Computed values

compound & symmetry & functional & remark & energy of mixing from W4S3Se4Te and Nb4S3Se4Te in the Cm structure [meV/atom] \\
\hline
Nb$_{3}$WS$_{3}$Se$_{4}$Te & Cm & MACE-MPA-0 (machine-learned potential) & doubtful: it includes the strain energy of another functional's geometry & -13.77 \\